First-principles data

- product-side complex of the gas-phase protolysis ReF6 + (CH3)2NNH2 = Re(CH3N(CH3)NH)F5 + HF, doublet: r²SCAN-D4//ωB97X-D3(BJ) (remark: not checked against measurements; strong spin-orbit coupling is left out) ΔH(298 K) relative to separated reactants -126.0 kJ/mol